## ruthenium diselenide (Pnnm)
r²SCAN results
density ρ: 7.80 g cm⁻³
decomposition energy ΔE$_d$ (compound minus competing phases): 13 meV per atom
crystal binding energy relative to isolated atoms: 4.30 eV/atom
measured: RuSe2 (Pa-3): cohesive energy 4.59 eV per atom (heats of formation); RuSe2 (pyrite, Pa-3): density 8.25 g/cm³

## Mg$_2$TiSnS$_6$O$_{24}$ (R3)
DD-r²SCANH with spin-orbit coupling results
DD-r2SCANH minimum direct gap minus fundamental gap: 0.06 eV

## (11-21) SnCoU surface (P-62m)
r²SCAN results
remark: on the CoSn side of (11−21), O next to U, H to Co and U
energy barrier for H$_2$O dissociation from the molecularly adsorbed state (r²SCAN): 0.30 eV
r2SCAN final-state (FS) energy of H$_2$O split into neighbouring adsorbates: -1.95 eV
DFT-r2SCAN transition-state energy for bond cleavage in H$_2$O: -0.472 eV

## In3AsSe6 (P-1)
HSE06+D3 results
calculated band-gap energy: 0.99 eV

## (0001) GaTi$_6$Ge surface (P-6m2)
RPBE results
remark: on the Ti3Ga side of (0001), with the saddle 0.28 eV below the gas
activation barrier E$_a$ for dissociating gaseous H$_2$O on the surface, calculated with the RPBE functional: 0.00 eV

## Ag3NSeO3 (R3c), interstitial Cl
the study of a defect (r²SCAN, against HSE06's band edges, with one trapped carrier's self-interaction removed) results
formation energy of the defect with the Fermi level at mid-gap, under growth conditions that favour it: 2.56 eV
interstitial formation energy at mid-gap (elemental reference): 1.20 eV

## CuLaSrSe$_3$ (Pnma)
HSE results
calculated minimum direct band gap: 1.96 eV

## Ga$_4$Sr$_3$O$_9$ (P-1)
r²SCAN results
density ρ: 4.70 g cm⁻³
decomposition energy ΔE$_d$ (compound minus competing phases): -9 meV per atom
crystal binding energy relative to isolated atoms: 5.19 eV/atom